Simulation summary

crystal  symmetry  system  functional  remark  result
indium zinc oxide (amorphous, 2 In per 1 Zn)  -  Zn atom (bonded to 4 O; 3.29 Å from the defect) at interstitial H (charge +1; as a hydroxyl; nearest metals In at 2.6 Å, In at 2.7 Å, In at 3.0 Å, In at 3.1 Å and In at 3.1 Å)  r2SCAN  such values missed their lab check; a learned potential made the glass; includes a lasting rearrangement of the glass  quadrupole coupling C_Q of ⁶⁷Zn -32.3 MHz; field-gradient asymmetry η 0.67
bare β-Ga2O3(010)  -  band of the torsion of CH3 bonded to Si (mixed with the rock of CH3 bonded to Si; one mode per cell) at the reacting site after the step SiMe3(NMe2) → SiMe3* + NMe2*, 1.4 nm² cell  rev-vdW-DF2  such values missed their lab check in r2SCAN+rVV10; the product may have lower forms; less sure, as it couples to atoms that were held  harmonic wavenumber 307 cm-1
monoclinic hafnium dioxide  P21/c  Sr-for-Hf substitution neighboring a S-for-O substitution, charge +1, spin 1/2, on the O site with 3 Hf at a mean 2.08 Å, about C1 symmetry, nucleus: Hf with 7 O at 2.09 to 2.25 Å and 1 S at 2.57 Å, 2.57 Å from the atom with the most spin  PBEsol on HSE06 geometries  this charge is never the stable one; the isotropic part lacks core polarization  isotropic ¹⁷⁷Hf hyperfine coupling a -5.28 MHz; axial ¹⁷⁷Hf hyperfine coupling b (A∥ = a + 2b) 0.35 MHz
bare InAs(110)  -  band of the Hf-Cl stretch of Cl bonded to Hf (the lower in wavenumber of 2 such; one mode per cell) at the reacting site after the step HfCl4 → HfCl3* + Cl*, 1.6 nm² cell  rev-vdW-DF2  the product may have lower forms  harmonic wavenumber 345 cm-1
indium zinc oxide (amorphous, 5 In per 1 Zn)  -  O atom (of a hydroxyl; neighbours In at 2.27 Å (which has 5 O), In at 2.39 Å (6 O), In at 2.43 Å (6 O); H at 0.976 Å; 0.98 Å from the defect) at interstitial H (charge +1; as a hydroxyl; nearest metals In at 2.4 Å, In at 2.5 Å, In at 2.6 Å, In at 2.8 Å and In at 3.3 Å), 1 eV broadening, energy scale calibrated to ZnO's measured peak  r²SCAN with a full core hole  not checked against measurements; a learned potential made the glass  peak cross-section of the O K-edge absorption (1st of 2 peaks) 1.15 Mb; peak cross-section of the O K-edge absorption (2nd of 2 peaks) 0.97 Mb
HfSiO4  I41/amd  F on O's site next to F on O's site, charge +1, spin 1/2, about C2 symmetry, nucleus: Hf with 8 O at 2.11 to 2.31 Å, 5.52 Å from the atom with the most spin, mean of 2 alike  r²SCAN on HSE06 geometries  this charge is never the stable one; the isotropic part lacks core polarization  isotropic ¹⁷⁷Hf hyperfine coupling a 2.47 MHz; axial ¹⁷⁷Hf hyperfine coupling b (A∥ = a + 2b) 0.12 MHz
Zn2SnO4 (P4122) with 6.25% of the Zn sites occupied by W (1.5×10²¹ cm⁻³)  -  periodic array of neutral dopants, site beside 6 O, at the undoped r2SCAN lattice, site symmetry 2, no spin-orbit coupling  LAK on r²SCAN geometries  the same calculation in HSE06 missed its lab check  computed change in the band gap on doping (between the host-like band edges) 0.023 eV
carborundum (SiC)  F-43m  O interstitial at the Si-core 90° Shockley partial dislocation, Burgers vector 1/6⟨112⟩, line along ⟨110⟩, glide plane (111), core structure: glide set, with the double-period reconstruction, one defect per 12.3 Å of line  HSE06 on r²SCAN geometries  the same calculation in r2SCAN missed its lab check in Si  binding energy to the dislocation (positive if they attract, Fermi level 0.64 eV above the valence band) 4.21 eV; binding energy to the dislocation (positive if they attract, Fermi level 2.23 eV above the valence band) 3.46 eV